Simulation summary

Task: estimate the SevenNet-0 (machine-learned potential) result for Cs2TlFeF6 in Fm-3m, cubic.
Answer: mean atomic volume 21 Å3/atom

Q: What does r2SCAN give for Ni2MnGa in Fm-3m, cubic (uniaxially strained by +1.5% along [111])?
A: The net magnetization is 1.2 Bohr magnetons per atom.
When unstrained Ni2MnGa (Fm-3m) is measured, the saturation moment per atom is 1 μB (bulk samples).

Task: estimate the MACE-MPA-0 (machine-learned potential) result for BiGaO3 in C2/m, monoclinic.
Answer: ΔH_f -1.7 eV/atom

Q: What does PBE give for Ni (nickel) in Fm-3m, cubic?
A: The compression modulus is 195 GPa.
Experiment gives it a bulk modulus of 186 GPa (isothermal).

Task: estimate the WC result for TiWGe in P-62m, hexagonal (+1% equibiaxial strain in (11-20)).
Answer: calculated band gap E_g 0.0 eV

Task: estimate the PBEsol result for a sheet of SnPt2Se6 (biaxial in-plane strain ε = +1%).
Answer: electron affinity χ 4.4 eV

Q: What does LDA give for hP12-WB2 in P63/mmc?
A: The N(E) within ~0.4 eV of E_F is 0.279 states/eV per atom.

Q: What does PBE give for CdAl2O4 (cadmium aluminate) in Pnma, orthorhombic?
A: The effective mass of electrons is 0.29 m_0.

Q: What does PBE give for ZnSiO3 (zinc metasilicate) in R32, rhombohedral (under uniaxial strain of +4.5% in the [11-20] direction, other dimensions fixed)?
A: The directional harmonic mean hole mass ⟨1/m_h*⟩⁻¹ is 1.281 m_0.

Task: estimate the SCAN result for Ta2O5 (tantalum pentoxide) in Cmmm, orthorhombic (+1.5% equibiaxial strain in (001)).
Answer: directional harmonic mean hole mass ⟨1/m_h*⟩⁻¹ 2.250 m_0

Task: estimate the LDA result for B31 nickel monosilicide (-3% equibiaxial strain in (001)).
Answer: N(E) within ~0.2 eV of E_F 0.285 states/eV per atom and average of the two in-plane principal stresses (tension taken as positive) -11.17 GPa

Q: What does PBE give for Sn2CGe in R3m, rhombohedral (+0.75% equibiaxial strain in (0001))?
A: The N(E) within ~0.2 eV of E_F is 0.175 states/eV per atom.